Simulation summary

Ru(dmpd)2* → Ru(CH3C(CH)CHC(CH2)CH3)(dmpd)* + H* on Ru(0001) with 3.8 NH nm⁻² preadsorbed, 1.59 nm² cell, dmpd: 2,4-dimethylpentadienyl
functional: optB88-vdW//rev-vdW-DF2
remark: the same calculation in rev-vdW-DF2 missed its lab check on clean surfaces' barriers; any barrier to entering the layer is left out
energy of the transition state relative to the gas-phase reactant: -0.51 eV

elementary step N2H4* → NH2NH* + H* on Rh(111) precovered with 1.3 cyclopentadienyl groups per nm², periodic surface cell of 1.57 square nanometres
functional: rev-vdW-DF2
remark: this method missed its lab check on clean surfaces' barriers; any barrier to entering the layer is left out
energy of the transition state relative to the gas-phase reactant: -0.55 eV

*MoOCl4 → *MoCl4 + *O on Mo(321) predosed with chlorine to 7.2 atoms nm⁻², periodic surface cell of 1.11 square nanometres
functional: rev-vdW-DF2
remark: this method missed its lab check on clean surfaces' barriers; the layer rearranges into a higher form than its reference, and a lower one may exist; any barrier to entering the layer is left out; further bonds break past the saddle
energy of the transition state relative to the gas-phase reactant: -2.86 eV

Ir(CH2CHCH2)3(ads) → Ir(CH2CHCH2)2(CH2CHCH)(ads) + H(ads) on Ir(111) at a CO precoverage of 5.6 nm⁻², periodic surface cell of 1.61 square nanometres
functional: optB88-vdW//rev-vdW-DF2
remark: the same calculation in rev-vdW-DF2 missed its lab check on clean surfaces' barriers; the barrier may be too high, as the path starts above the reactants' lowest state; any barrier to entering the layer is left out
energy of the transition state relative to the gas-phase reactant: -0.50 eV